First-principles data

Task: estimate the r²SCAN+rVV10 result for hydroxylated anatase TiO2(001), with 4.7 terminal OH per nm², after replacing 3.1 OH per nm² by F (surface area of 1.28 nm² per cell) (remark: a rebuilt layer, which a real surface needn't reach; from a provisional projection).
Answer: mean F-Ti ICOHP (added F bonded to 1 Ti) -5.98 eV and mean F-Ti bond order ICOBI (added F bonded to 1 Ti) 0.86